| Compound | Space group | System | Functional | Result |
|---|---|---|---|---|
| Ba1 Ce1 K1 O6 Ta1 | No. 216 | - | DFT-r2SCAN | magnetic moment 0.00 μB/atom |
| Cu3ScO6 (copper scandium oxide) | No. 12 | (001)-oriented surface | r2SCAN+U+rVV10 | surface energy 0.34 J/m2 |